compound  system  method  remark  result
the reactant complex of the gas-phase abstraction Al(CH3CH(CH3)O)(CH3)2 + Br → Al(CH3C(CH3)O)(CH3)2 + HBr  doublet  PBE0-D3(BJ)//ωB97X-D3(BJ)  not checked against measurements  relative enthalpy ΔH at 298 K (isolated reactants taken as zero) -135.0 kJ/mol
polar dissociation of an isolated ReO2Cl3 molecule to ReO2Cl2⁺ and Cl⁻ by electron impact  -  CCSD(T)//ωB97X-D3(BJ)  not checked against measurements; some of this molecule's thresholds have a large triples correction  thermodynamic threshold (T = 0 K) 7.25 eV
La2Si2O7 glass  one He atom, static geometry at the minimum-energy site of one simulation cell, centre 2.62 Å from the closest atom of the guest-free glass, closest contact He···O = 2.63 Å  r²SCAN+rVV10  a learned potential made the glass  highest harmonic frequency from the guest-only partial Hessian 260 cm⁻¹; 2nd largest harmonic wavenumber of the guest species with the host immobilized 180 cm⁻¹; 3rd largest harmonic wavenumber of the guest species with the host immobilized 150 cm⁻¹
gas-phase formation of TiCl3I and SiH2ICH3 from Ti(CH3)Cl3 and SiH2I2 via ligand exchange  -  ωB97M-V//ωB97X-D3(BJ)  not checked against measurements  enthalpy of activation at 298 K (singlet pathway, from separated reactants) 118.4 kJ/mol
amorphous Ga-Zn mixed oxide with a molar Ga-to-Zn ratio of 1:1  O atom (bonded to 1 Ga and 2 Zn; 3.56 Å from the defect) (the lower in shift of 2 such) at an O vacancy holding one H (charge +1; as H on metal; the missing O was bonded to 2 Ga and 1 Zn; nearest metals Ga at 1.8 Å, Zn at 2.0 Å, Ga at 2.8 Å, Ga at 3.5 Å and Ga at 3.6 Å)  DFT (r2SCAN)  not checked against measurements; a learned potential made the glass; without the cell's charged background, about 0.2 eV higher per unit of positive charge; with the core hole its sign may differ  initial-state chemical shift of the O 1s binding energy from its mean in the defect-free film -0.57 eV; initial-state O 1s core-level binding energy shift relative to the same atom in the defect-free structure 0.04 eV
In-Ga-Zn oxide (amorphous, 2:3:1 metal atomic ratio)  O atom (bonded to 1 In, 1 Ga and 1 Zn; to 2 In, 1 Ga and 1 Zn without the defect; 2.61 Å from the defect) at interstitial H (charge -1; as a hydroxyl; nearest metals Zn at 2.4 Å, In at 2.5 Å, In at 2.5 Å, Ga at 2.7 Å and Ga at 2.7 Å)  DFT (r2SCAN)  not checked against measurements; a learned potential made the glass; metals trap two of the electrons, and in HSE06 such forms are almost never as stable as charge +1; without the cell's charged background, about 0.2 eV higher per unit of positive charge; with the core hole its sign may differ  initial-state chemical shift of the O 1s binding energy from its mean in the defect-free film -0.01 eV; initial-state O 1s core-level binding energy shift relative to the same atom in the defect-free structure -0.49 eV
amorphous In-Ga-Zn oxide (In:Ga:Zn = 2:1:1)  O atom (neighbours In at 2.07 Å (which has 5 O), In at 2.23 Å (6 O), In at 2.27 Å (6 O), In at 2.39 Å (5 O); 2.26 Å from the defect) at an O vacancy (charge +2; the missing O was bonded to 3 In and 1 Ga; nearest metals In at 2.2 Å, In at 2.3 Å, Ga at 2.4 Å, In at 2.5 Å and In at 3.3 Å)  r²SCAN with a full core hole  such values missed their lab check; a learned potential made the glass  O K-edge XAS onset shift vs. the same atom in the defect-free structure 0.10 eV; O K-edge NEXAFS centroid shift referenced to the same atom without the defect -0.51 eV
bare Ta(110) slab  surface Ta atom (bonded to H and 10 Ta; level with the adsorbate-free surface's top heavy atom; one of 2 alike) beside the adsorbed product of the step BH3 → BH2* + H*, coverage = 0.81/nm2  r²SCAN+rVV10  the product may have lower forms  d_Ta-H 2.00 angstrom; minimum Ta–Ta bond length 2.77 angstrom; d_max(Ta–Ta) 3.30 angstrom